Simulation summary

dimerized Si(100) (2×1) with a monolayer of Cl, one on each dimer atom, surface Si atom (bonded to 3 Si, and to F of the adsorbate; 3.3 Å below the adsorbate-free surface's top heavy atom) beside reacted ClF3 (split into Cl (on Si) and 3 × F (on Si)), θ = 0.85 nm⁻²; r2SCAN+rVV10 (remark: other products may be lower); shortest bond length Si-Si 2.32 Å; longest bond length Si-Si 2.37 Å; bond length Si-F (to the adsorbate) 1.63 Å